{"compound": "Al₂CuPt₂Ru", "space_group": "No. 115", "method": "PET-MAD-S 1.6 (machine-learned potential)", "shear modulus (Hill average) [GPa]": 15.21, "Young's modulus (Hill average) [GPa]": 44.16, "elastic constant C11 [GPa]": 171.6, "elastic constant C12 [GPa]": 134.7, "elastic constant C13 [GPa]": 145.6, "elastic constant C33 [GPa]": 188.4}
{"compound": "BaC₄Sr", "space_group": "No. 2", "method": "LDA", "energy of mixing from BaC2 and SrC2 in the C2/c structure [meV/atom]": -0.069}
{"compound": "MoRuIrO6", "space_group": "P3m1", "method": "PBEsol+U", "computed band gap [eV]": 0.00}
{"compound": "Be5Cu", "space_group": "F-43m", "system": "on the lattice of Be5Pd", "method": "r²SCAN", "electron-phonon coupling constant λ": 0.354, "electrons' mean free path at 300 K [nm]": 15.91}